(100)-oriented Si0.5Ge0.5 (2×1 surface reconstruction, termination of 1 H/dimer atom), recoil ejection of GeH from the surface, one run with GeH recoiling as a unit at an initial 9.832 eV along the outward normal, bound to the surface by 3 Ge–Si bonds, its Ge starting 1.49 Å below the uppermost atom, 1.22 nm² supercell at 0 K / r2SCAN molecular dynamics / GeH restoring force (t = 10.2 fs): 3.14 eV/Å / GeH restoring force (t = 21.53 fs): 4.33 eV/Å / GeH restoring force (t = 34.14 fs): 4.18 eV/Å / GeH restoring force (t = 49.46 fs): 1.90 eV/Å / GeH restoring force (t = 67.21 fs): 1.55 eV/Å / GeH restoring force (t = 87.93 fs): 1.24 eV/Å